SrMg$_{11}$Ni (space group P-1), neutral $\mathrm{Ni_{i}}$ center, 26-site supercell, all Δμ = 0 relative to the elemental phases by SevenNet-l3i5 (machine-learned potential) -> energy of formation 0.06 eV
ZrCuGa (space group P-6m2), neutral $\mathrm{Vac_{Zr}}$ center (site 1 of 2), 36-site supercell, all Δμ = 0 relative to the elemental phases by DFT-r2SCAN -> energy of formation 3.88 eV
Hf$_3$MoC$_2$Si$_2$ (space group P3m1), neutral $\mathrm{Vac_{Hf}}$ center (site 3 of 3), 32-site supercell, all Δμ = 0 relative to the elemental phases by DFT-r2SCAN -> energy of formation 4.72 eV
Pd$_6$CuBi (space group P4/mmm), neutral $\mathrm{Pd_{Bi}}$ center, 32-site supercell, all Δμ = 0 relative to the elemental phases by DFT-r2SCAN -> energy of formation 0.82 eV
SrRhGa3 (space group I4mm), neutral Rh vacancy, 25-atom cell, from the pure elements by r2SCAN+D3(BJ)-ATM -> energy of formation 1.77 eV
In$_2$Al$_2$NAs$_3$ (space group Amm2), neutral $\mathrm{Vac_{In}}$ center (next to 2 As and 2 N), 32-site supercell, all Δμ = 0 relative to the elemental phases by r2SCAN-L (remark: doubtful: it includes the strain energy of another functional's geometry) -> energy of formation 2.10 eV
HfSn$_2$Se$_6$ (space group P-3m1), neutral $\mathrm{Vac_{Se}}$ center (site 1 of 3), 36-site supercell, all Δμ = 0 relative to the elemental phases by r2SCAN+D3(BJ) -> energy of formation 4.25 eV
Mo$_5$Pt$_4$ (space group I4/mmm), neutral $\mathrm{Vac_{Pt}}$ center, 27-atom supercell, Mo-rich conditions by MACE-MPA-0 (machine-learned potential) -> energy of formation 2.27 eV
La$_5$Ir$_2$O$_{12}$ (space group C2/m), neutral $\mathrm{Vac_{La}}$ center (site 3 of 3), 38-site supercell, all Δμ = 0 relative to the elemental phases by SevenNet-0 (machine-learned potential) -> energy of formation 9.73 eV
Sc$_4$CuC$_2$Sb (space group P-6m2), neutral $\mathrm{Sb_{Cu}}$ center, 32-site supercell, all Δμ = 0 relative to the elemental phases by DFT-PBEsol -> energy of formation -2.12 eV
RhCu2Zn5 (space group C2/m), neutral Zn-on-Rh antisite, 32-atom cell, from the pure elements by DFT-r2SCAN -> energy of formation 1.71 eV
RhNi$_4$CuAl$_6$ (space group Amm2), neutral $\mathrm{Ni_{Al}}$ center (next to 6 Al, 6 Ni and 2 Rh), 24-site supercell, all Δμ = 0 relative to the elemental phases by MACE-MPA-0 (machine-learned potential) -> energy of formation 1.10 eV
Ga$_6$PSb$_5$ (space group P3m1), neutral $\mathrm{Vac_{Ga}}$ center (site 6 of 6), 36-site supercell, all Δμ = 0 relative to the elemental phases by r2SCAN+D3(BJ) (remark: doubtful) -> energy of formation 2.10 eV
Cd2Zn5Te7 (space group R3m), neutral Cd vacancy (site 1 of 2), 42-atom cell, from the pure elements by OFR2 (remark: doubtful: it includes the strain energy of another functional's geometry) -> energy of formation 2.39 eV
In3Ga5P2As6 (space group P1), neutral P vacancy (site 2 of 2), 32-atom cell, from the pure elements by DFT-PBEsol -> energy of formation 2.45 eV
InGa$_6$P$_7$ (space group Imm2), neutral $\mathrm{P_{i}}$ center, 28-site supercell, all Δμ = 0 relative to the elemental phases by DFT-r2SCAN -> energy of formation 3.60 eV